First-principles data

crystal & space group & case & theory & remark & result \\
\hline
Pt9Co2Mn & No. 123 & - & MACE-MPA-0 (machine-learned potential) & - & formation energy -0.16 eV per atom \\
SiO2 & P21 & +4.5% shear strain between [100] and [010] & r²SCAN & - & harmonic average of the effective mass of holes over crystal directions 2.509 m_e; energy difference ΔE with respect to the unstrained lattice 2.577 meV/atom; shear stress τ 1.231 GPa \\
Na2Se & Pn-3m & on the lattice of Ag2Se & AM05 & - & electron effective mass m* 0.26 m_e \\
Li2AgSc & No. 225 & - & GGA-PBEsol & without LO-TO splitting & highest phonon wavenumber at q = 0 (without LO–TO splitting) 368 cm⁻¹ \\
Ba2MnNbO6 & Fm-3m & spins ferromagnetic & r²SCAN+rVV10 & doubtful: it includes the strain energy of another functional's geometry & formation energy -3.06 eV per atom \\
Ni5Cu & P-6m2 & - & BLYP & - & magnetic moment per atom 0.48 μB per atom \\
Ti4VGe3 & I4/mcm & +2.4% uniaxial strain along [110] & r²SCAN & - & average transverse strain -0.474 % \\
MgFe2MnN & No. 123 & - & LDA & - & magnetic moment per atom 0.55 μB per atom \\
Zr2IrRu3 & R-3m & -0.75% biaxial strain in the (0001) plane & rMS-RPBEl & - & V/N 16.3 A^3/atom \\
indium(II) telluride-II & - & uniaxial ε_[111] = +2.4%, ε_⊥ = 0 & AM05 & - & density of states within about 0.2 eV of the Fermi energy 0.494 states/eV per atom; average Fermi velocity 9.394 10⁵ m/s; energy difference ΔE with respect to the unstrained lattice 3.983 meV/atom; σ (uniaxial, tension positive) 1.496 GPa \\
Mg4La3Sr & No. 139 & - & v2-sregTM & - & density of states within about 0.4 eV of the Fermi energy 1.063 states/eV per atom \\
In2AgAu & No. 156 & - & LDA & - & density of states within about 0.2 eV of the Fermi energy 0.388 states/eV per atom; average Fermi velocity 8.048 10⁵ m/s \\
Fe3As & No. 223 & - & GGA-PBEsol & - & magnetic moment per atom 1.67 μB per atom \\
zinc-blende CdS & F-43m & +0.75% shear strain between [110] and [001] & Stillinger-Weber (force field) & - & energy difference ΔE with respect to the unstrained lattice 0.203 meV/atom; shear stress τ 0.349 GPa \\
PbPt2Y & No. 194 & - & HSE & doubtful: it includes the strain energy of another functional's geometry & formation energy -0.97 eV per atom \\
HgCuAgSiSe4 & No. 82 & - & PET-OMAD-S (machine-learned potential) & - & formation energy -0.25 eV per atom \\